| formula | space group | case | method | remark | result | lab value |
|---|---|---|---|---|---|---|
| GaAlIn2O6 | #187 | superlattice with 1/1 periodicity | SevenNet-l3i5+D3(BJ) (machine-learned potential) | - | bulk modulus 177 GPa | - |
| BiSbSe2Te | - | nanosheet, double layer, interlayer rotation 180°, Se at the Sb top site | HSEsol | doubtful | ionization potential 5.62 eV | - |
| In2SeS | - | nanosheet, two monolayers stacked with a 180° twist, selenium over hollow sites | HSE06@PBE | - | calculated band gap 1.75 eV | - |
| GeSb2S4 | - | nanosheet | DFT-HSE06 | doubtful | ionization potential 6.33 eV | - |
| NbTaSb4 | #10 | superlattice with 1/1 periodicity | PET-OMAD-S (machine-learned potential) | - | shear modulus (Hill average) 68.30 GPa; Young's modulus (Hill average) 168.2 GPa; Poisson's ratio (Hill average) 0.232; longitudinal speed of sound in a polycrystal 4.537 km/s; transverse speed of sound in a polycrystal 2.681 km/s; elastic Debye temperature 314.8 K | - |
| BiSbTe3 | - | sheet | PET-MAD-S 1.6+D3(BJ) (machine-learned potential) | - | formation energy -0.15 eV per atom | - |
| Al2Y2SiGe | #12 | superlattice with 2/2 periodicity | DFT (LDA) | - | volume 18.9 Å³ per atom | - |
| cadmium(II) iodide | - | nanosheet, bilayer, 0° twist, I atop Cd | PBE+D3(BJ) | - | lattice constant a 4.242 Å; mean distance to the nearest neighbour 3.003 Å; height between the outermost atoms 10.36 Å; spacing of the two layers' centres 6.883 Å | - |
| zinc-blende AlP | F-43m | - | DFT-PBEsol | - | formation energy -0.57 eV per atom | formation enthalpy -166.5 kJ/mol, or -0.8628 eV/atom (single crystal, 298 K) |
| SnAgPdNi | #123 | superlattice with 2/2 periodicity | DFT-PBEsol | - | volume 15.2 Å³ per atom | - |
| VSnS4 | P-3m1 | - | PBE+D3(BJ) | - | net magnetic moment 0.17 μB per atom | - |
| PtSnPd2Te4 | #6 | superlattice with 1/1 periodicity | DFT (LDA) | doubtful: it includes the strain energy of another functional's geometry | formation energy -0.26 eV per atom | - |